DFT results

| compound | space group | system | functional | result |
|---|---|---|---|---|
| triclinic Nb3Ba7O15 | P1 | - | r²SCAN | effective density of valence states at 300 K 6.2e+20 per cm³; distance to the next valence band of its spin 0.00 eV; distance to the valence top of the other spin 0.01 eV |
| orthorhombic CdNa2Br2Cl2 | Cmmm | - | r²SCAN+rVV10 | calculated least direct gap 3.78 eV |
| orthorhombic Y3Sb2Se | Immm | - | r²SCAN+rVV10 | nearest neighbours (Y–Se) 2.98 Å; nearest neighbours (Y–Sb) 3.03 Å |
| SrCuF6 | R-3m | - | r²SCAN | width of hyperbolic range 0.13 eV; mean interband ε2 from 800 to 2500 nm 0.68 |
| monoclinic RbCuAlP2O8 | P21/c | - | r²SCAN+U | formation energy -2.5 eV/atom |
| TiFe4Pt | F-43m | - | r²SCAN | field gradient Vzz (Ti) 0.00 ×10²¹ V/m²; field gradient Vzz (Fe) -5.81 ×10²¹ V/m²; field gradient's asymmetry (Fe) 0.00; field gradient Vzz (Pt) 0.00 ×10²¹ V/m² |
| tetragonal CdO | P42/mnm | - | r²SCAN | electrons per atom (filled shells, Cd 4d) 9.9; band centre from the valence band top (filled shells, Cd 4d) -6.57 eV; electrons per atom (filled shells, O 2p) 5.3; band centre from the valence band top (filled shells, O 2p) -2.02 eV |
| rhombohedral GaYSe2 | R-3m | - | r²SCAN+rVV10 | field gradient Vzz (Se) 2.55 ×10²¹ V/m²; field gradient's asymmetry (Se) 0.00 |
| monoclinic EuO2H | - | - | r²SCAN | magnetisation 1.48 T |
| orthorhombic ZnRu6V5 | Cmmm | - | r²SCAN | mean Bader charge (V) 1.14 e; mean Bader charge (Ru) -0.99 e; mean Bader charge (Zn) 0.23 e |
| rhombohedral CrPoO2 | R-3m | - | HSE06 | sizes of the largest moments within atomic spheres (Cr) 2.59 μB |
| In2Se3 | C2/m | - | r²SCAN + spin-orbit coupling | valence spin splitting 0.00 meV; valence spin splitting coefficient α 0.00 eV Å; conduction spin splitting 0.00 meV; conduction spin splitting coefficient α 0.00 eV Å |
| RbLiPbCl4 | P21/m | - | r²SCAN+rVV10 | electron effective mass 1.60 m_e |
| K2NbCl6 | P4/mnc | - | r²SCAN+rVV10 | magnetic moment 0.1 μB/atom |
| cubic In2Ca6O | Fm-3m | - | r²SCAN | bulk modulus 37 GPa |
| tetragonal Fe2Sr3O5Br2 | I4/mmm | - | HSE06 | calculated least direct gap 3.70 eV |
| HgFePuO6 | P-31c | - | r²SCAN+U | sizes of spin moments (with spin-orbit coupling, Fe) 3.93 μB; sizes of spin moments (with spin-orbit coupling, Pu) 1.16 μB; net spin moment (with spin-orbit coupling) 5.94 μB per formula unit |
| orthorhombic Al3Cu2Fe2 | Cmmm | - | r²SCAN | states at the Fermi level 0.27 per eV per atom |
| orthorhombic Sn3SeS3 | Cmcm | 119Sn Mössbauer spectrum | r²SCAN+rVV10 | mean isomer shift against CaSnO3 or SnO2 2.99 mm/s |
| tetragonal MgCaBa | I4mm | - | r²SCAN | permittivity at 633 nm (ε1) -6.8; permittivity at 633 nm (ε2) 7.4 |
| orthorhombic Ga2PtMgSr | Imm2 | - | r²SCAN | shear modulus 26.3 GPa; Young's modulus 69.6 GPa; Poisson ratio 0.32; density 6.94 g/cm³; hydrostatic bulk modulus 65.4 GPa; universal anisotropy index 0.42 |
| trigonal ScYRbBr6 | P-31c | - | r²SCAN+rVV10 | electron mass (in the ab plane) 3.4 m_e |
| IF3 | Pnma | - | r²SCAN+rVV10 | bulk modulus 24 GPa |
| monoclinic MoYCa2O6 | P21/c | - | r²SCAN+U | bulk modulus 150 GPa |
| trigonal W2TlRb3S8 | P-3m1 | - | r²SCAN+rVV10 shifted to the HSE06 gap | refractive index at long wavelengths 2.34; electronic permittivity 5.46; refractive index at 589 nm 2.66; birefringence at long wavelengths 0.001; birefringence at 589 nm 0.095; onset of direct absorption at 1 per μm 2.60 eV |
| Pu2Cl8F | P-1 | - | r²SCAN+rVV10 | hole mass (at 22° from the normal to the ab plane) 6.5 m_e; hole mass (at 6° from [1−10]) 10 m_e; hole mass (at 8° from [111]) 19 m_e |
| tetragonal Ga4V2Y | I4/mmm | - | r²SCAN | states at the Fermi level 0.51 per eV per atom |
| orthorhombic PtFeMo2 | Pmmm | - | r²SCAN | volume 14 Å³/atom |
| hexagonal Co3Mg2O8 | P63mc | - | r²SCAN+U | volume 10 Å³/atom |
| triclinic Sc2Te2S2O13 | P-1 | - | r²SCAN shifted to the HSE06 gap | refractive index at 589 nm (at 28° from b) 1.83; refractive index at 589 nm (at 13° from a) 1.90; refractive index at 589 nm (at 8° from c) 1.92 |
| EuGe2I6 | C2/m | - | r²SCAN+rVV10 shifted to the HSE06 gap | refractive index at long wavelengths 2.28; electronic permittivity 5.21; refractive index at 589 nm 2.40; birefringence at long wavelengths 0.107; birefringence at 589 nm 0.150; onset of direct absorption at 1 per μm 2.69 eV |
| Tl5InCl6 | C2/m | - | r²SCAN+rVV10 shifted to the HSE06 gap | calculated onset above band gap 0.03 eV; onset of direct absorption at 10 per μm 3.64 eV; direct absorption at 589 nm 0.00 per μm; efficiency of an ideal solar cell 0.5 μm thick by direct absorption 8.7 % |